Calculated properties

SrRh₃B₂ in P6/mmm, hexagonal / DFT (r2SCAN) / ρλ figure of merit along the worst transport axis 28.7 ×10⁻¹⁶ Ω m²